Calculations on ordered In0.6Al0.2Ga0.2P0.4As0.6 (space group Pm, no. 6) (uniaxial [001] strain of -0.8%) with hybrid DFT (HSE06) yield a calculated E_gap of 1.07 eV.
Calculations on V3Hf2Ta3C8 (space group P2/m) with HSE12s yield a calculated E_gap of 0.00 eV.
With DFT (PBEsol), we obtain for Co6BSnPb (space group P42/mmc, no. 131) a calculated E_gap of 0.00 eV.
With HISS, we obtain for Pt5Ni (space group P4/mmm, no. 123) (ferromagnetic (001) sheets with alternating magnetization) a calculated E_gap of 0.00 eV.
With HSE06+D3, we obtain for Bi4As2Se3 (space group P-3m1, no. 164) a calculated E_gap of 0.74 eV.
With DFT (LDA), we obtain for Hf3Zr3GaBi2 (space group P-62m, no. 189) (biaxially strained by +4.5% in the (11-20) plane) a calculated E_gap of 0.00 eV.
Calculations on L10 CoPt (biaxially strained by +4.5% in the (001) plane) with DFT (PBEsol) yield a calculated E_gap of 0.00 eV. When unstrained CoPt (phase not stated) is measured, the band gap is 0 eV (metallic, no gap).
Calculations on La3RuIn (space group Fmmm) with DFT (r2SCAN) yield a calculated E_gap of 0.00 eV.
With r2SCAN+D3(BJ), we obtain for carbon dioxide (CO2) (space group P42/mnm, no. 136) a calculated E_gap of 7.29 eV.
With evGW0@r2SCAN, we obtain for BTe3O3F15 (space group P63/m, no. 176) (biaxially strained by +3% in the (0001) plane) a calculated E_gap of 9.74 eV.
With WC, we obtain for Lu3CuO6 (space group P-1, no. 2) (uniaxial [010] strain of +3%) a calculated E_gap of 0.47 eV.
With r2SCAN+D4, we obtain for C8H12S4 (space group P-1, no. 2) (at a pressure of 4.5 GPa) a calculated E_gap of 1.49 eV.
Calculations on KNaPH (space group P3m1, no. 156) (+3% [11-20] uniaxial strain, lateral dimensions fixed) with DFT (LDA) yield a calculated E_gap of 0.80 eV.
With B1WC, we obtain for C2H6N10O2 (space group P-1) (+2% biaxial strain in the (001) plane) a calculated E_gap of 4.67 eV.
Calculations on LaZnAl2Ga (space group I4mm, no. 107) with hybrid DFT (HSE06) yield a calculated E_gap of 0.00 eV.
With PBEsol+SOC, we obtain for BaMg2LaCu (space group P4/mmm, no. 123) a calculated E_gap of 0.00 eV.
Calculations on MgCu2SiTe4 (space group I-42m, no. 121) with hybrid DFT (HSE06) yield a calculated E_gap of 1.63 eV.
With HISS, we obtain for NiCo2HfO6 (space group R3, no. 146) (biaxially strained by +2.4% in the (0001) plane) a calculated E_gap of 3.64 eV.
With hybrid DFT (HSE06), we obtain for WCo2Ni (space group P4/mmm, no. 123) a calculated E_gap of 0.00 eV.
Calculations on Y4IrNi3 (space group I4/mmm, no. 139) with hybrid DFT (HSE06) yield a calculated E_gap of 0.00 eV.
Calculations on La3AsS (space group P21/m, no. 11) with DFT (r2SCAN) yield a calculated E_gap of 0.00 eV.
Calculations on MgZrSe2 (space group P63/mmc, no. 194) with hybrid DFT (HSE06) yield a calculated E_gap of 0.69 eV.
Calculations on GaBPAs (space group R3m, no. 160) (biaxially strained by -1.2% in the (0001) plane) with hybrid DFT (HSE06) yield a calculated E_gap of 1.24 eV.
With rMGGAC, we obtain for AgC2N3 (space group Pnma) (at 2 GPa) a calculated E_gap of 3.82 eV.